First-principles data

DFT-HSE06 gives O₅TeZn₂ (Cmcm) a calculated band gap of 3.21 eV. r²SCAN+rVV10 predicts that Ge₂V (P6₂22) has a crystal density of 7.59 g cm⁻³, an energy relative to competing phases of 66 meV atom⁻¹, an E_coh per atom of 4.52 eV atom⁻¹ and a N(E_F) of 0.38 per eV per atom. r²SCAN+U gives Li4MoO5 (P-1) a crystal density of 3.85 g cm⁻³ and an energy relative to competing phases of 11 meV atom⁻¹. DFT-r2SCAN gives SbB4As3O16 (P-4) a shear modulus of 39 GPa and a Young's modulus (Y) of 95 GPa.